At the transition-state theory on HSE06-D3(BJ)//r2SCAN+rVV10 with a CCSD(T) cluster correction level, the etch step (*Si)3CH + NF2(g) → (*Si)3C• + NHF2(g) (NF2• taking H) on 4H-SiC(000-1), with one H on each top C atom (0.98 nm² cell) (remark: this method missed its lab check on barriers; on the hexagonally stacked one of this polytype's two terraces; semilocal DFT tends to lower or remove radicals' barriers; the products lie above the transition state) shows a log10(r/s⁻¹) for barrier crossing per vacant site from the gas at 1 Torr and 25 °C of -12.0, a log10(r/s⁻¹) for barrier crossing per vacant site from the gas at 1 Torr and 250 °C of -5.7 and a log10(r/s⁻¹) for barrier crossing per vacant site from the gas at 1 Torr and 600 °C of -2.2.
According to HSE06 on r2SCAN geometries, an O atom (bonded to 1 In, 1 Ga and 1 Zn at 1.82 to 2.04 Å) in amorphous indium gallium zinc oxide with an atomic ratio of In:Ga:Zn = 3:1:1 (pristine, quenched model 5) (remark: such values missed their lab check; a learned potential made the glass) has a C_Q (e²qQ/h) of ¹⁷O of 5.39 MHz.
At the ωB97M-V/C-PCM//B3LYP-D4 level, the oxidation of the Ge–Si bond in the SiGe cluster model GeH(SiH₃)F-SiH₃ by HO₂⁻ in water (with 3 extra water molecules treated explicitly, 1 mol L⁻¹ etchant, oxidation via a multistep mechanism) (remark: this method missed its lab check; no saddle was found, so a constrained structure stands in for it) shows a Gibbs energy of the first transition state relative to the separated reactants (25 °C) of 18.2 kJ/mol.
According to BEEF-vdW on rev-vdW-DF2 geometries, an ordered monolayer of the sulfonic acid C12H26O3S (R-SO3H → RSO3* + ½ H2, R = dodecyl) on (111) face of bare nickel (areal density 3.21 nm⁻², 1-molecule supercell) (remark: not checked against measurements) has an energy of reaction per attached molecule starting from the unfunctionalised substrate and the gas (negative if downhill) of -1.41 eV and a φ (uncoated substrate) of 5.28 eV.
At the transition-state theory on HSE06-D3(BJ)//r2SCAN+rVV10 with a ωB97M-V cluster correction level, the reaction O-H* + POCl3 → O-POCl2* + HCl (first ligand exchange) on hydroxylated α-cristobalite SiO₂(101) (single silanols, 4.9 OH/nm²) (in-plane supercell area of 1.63 nm²) (remark: r2SCAN+rVV10 missed its lab check on barriers) shows a log10(k/s⁻¹) from the adsorbed state at 300 °C of -2.6 and a log10(k/s⁻¹) from the adsorbed state at 400 °C of -0.5.
According to HISS, Sn_In-Li_Zn in InGaZnO₄ in P2/m (cations ordered, In site, first shell of 6 O with mean distance 2.19 Å, m_tot = 2 μB at q = +2 and 1 μB at q = +1) (remark: the pair isn't bound at some charges; such values missed their lab check) has an effective vibrational energy ħΩ of the charge +2 state along the +2/+1 configuration coordinate of 31 meV, a relaxation energy in charge state +1, from the equilibrium geometry of charge state +2 of 1.42 eV, a Huang-Rhys parameter for charge state +1, from the relaxed geometry of charge state +2 of 37, an effective vibrational energy ħΩ of the charge +1 state along the +2/+1 configuration coordinate of 34 meV and an emission linewidth at 0 K for electron capture by the +2 charge state of 0.56 eV.
At the LC-ωPBE-D3(BJ)/SMD//B3LYP-D4 level, the aqueous cleavage of the Si-O bond of Si(CF3)(OH)2-OSiH3 (a cluster model of a low-k film or a silane's monolayer) by water (helped by H3PO4) (3 further explicit waters, etchant at 1 mol/L, associative path) (remark: this method missed its lab check) shows a Gibbs free energy of the third intermediate (adduct) relative to the separated reactants at 25 °C of 49.0 kJ mol⁻¹, a Gibbs free energy of the fourth transition state (Si-O bond cleavage) relative to the separated reactants at 25 °C of 52.3 kJ mol⁻¹ and a G(product complex) − G(separated reactants) at 25 °C of 29.7 kJ mol⁻¹.
According to DD-PBE0 on HSE06 geometries, Lu_Hf-In_Hf in baddeleyite-type HfO₂ (charge state -1, total spin 1/2, approximate point group C1) (remark: this charge is never the stable one) has a total hafnium spin population of -0.02 electrons, a total indium spin population of 0.00 electrons, a total lutetium spin population of 0.00 electrons and a total oxygen spin population of 1.02 electrons.
At the r2SCAN ΔSCF level, a Bi_Hf center in HfSiO₄ in I4₁/amd (charge -1, atom: O with 1 Si at 1.60 Å, 1 Hf at 2.15 Å and 1 Bi at 2.28 Å, 2.3 Å from the defect) (remark: such values missed their lab check) shows an O 1s core-level shift (CLS) referenced to the ideal bulk crystal of -0.75 eV, an O 1s initial-state CLS vs. defect-free bulk of -0.68 eV and a ΔEB(O 1s) due to final-state effects (vs. the pristine host) of -0.07 eV.
According to r2SCAN on HSE06 geometries, Na_Zn-Cu_Zn in wurtzite ZnO in P6₃mc (charge 0, spin 1, about Cs symmetry, nucleus: O with 1 Cu at 1.89 Å and 3 Zn at 2.02 to 2.04 Å, 1.89 Å from the atom with the most spin, mean of 2 alike) has a ¹⁷O quadrupolar coupling constant CQ of -3.41 MHz and a Voronoi spin population of the atom of 0.208 electrons.
According to PBEsol ΔSCF on r2SCAN geometries, Si_B-S_N in BN in F4̄3m (charge 0, atom: S with 3 B at 1.78 to 1.79 Å and 1 Si at 2.12 Å, part of the defect) (remark: such values missed their lab check, which had only other elements) has a S 2p XPS chemical shift vs. S on the N site (q = +1) of -1.27 eV.
At the r2SCAN+rVV10//rev-vdW-DF2 level, the reaction Ir(EtCp)(cod)* → Ir(cyclo[C(CHCH3)CHCHCHCH])(cod)* + H* on Ir(211) precovered with 7.7 O per nm² (1.82 nm² cell, cod: 1,5-cyclooctadiene) (remark: the same calculation in rev-vdW-DF2 missed its lab check on clean surfaces' barriers) shows an activation energy from the adsorbed reactant of 1.35 eV.
At the r2SCAN+rVV10 level, the band of the antisymmetric Mo-O stretch of O bonded to Mo and Ru (one mode per cell) at the reacting site before the step MoO2Cl* → MoO2* + Cl* (earlier: MoO2Cl2 dissociates at its bond to Cl) on clean (0001) surface of ruthenium (in-plane cell area of 1.0 nm²) (remark: such values missed their lab check in r2SCAN+rVV10) shows a harmonic wavenumber of 758 cm^-1.
According to r2SCAN on HSE06 geometries, N on O's site next to a vacancy of Al in theta-Al2O3 in C2/m (charge -1, spin 1/2, on the Al site with 4 O at a mean 1.77 Å and the O site with 3 Al at a mean 1.79 Å, about C1 symmetry, nucleus: O with 4 Al at 1.78 to 2.03 Å, 2.89 Å from the atom with the most spin) (remark: this charge is never the stable one) has a ¹⁷O quadrupolar coupling constant CQ of -1.06 MHz and a Voronoi spin population of the atom of 0.010 electrons.
According to LAK on r2SCAN geometries, an H atom (neighbours In at 1.92 Å (which has 5 O), In at 1.96 Å (4 O); nearest O at 2.67 and 2.75 Å) at interstitial H (charge -1; as H on metal; nearest metals In at 1.9 Å, In at 2.0 Å, In at 3.0 Å, Zn at 3.5 Å and Zn at 3.6 Å) in amorphous In-Ga-Zn oxide (In:Ga:Zn = 2:1:3) (remark: such values missed their lab check, which had only other elements; a learned potential made the glass; usually not the lowest form at this charge; includes a lasting rearrangement of the glass) has a C_Q(²H) of 0.066 MHz and a ηQ of 0.04.
According to DFT (r2SCAN), an additional Cl atom in a-TiN (averaged over amorphous models, bottleneck saddle of the minimum-barrier percolation path) (remark: a learned potential made the glass) has a nearest-neighbour distance of Cl of 2.29 Å and a number of nearest neighbors of Cl of 7.5.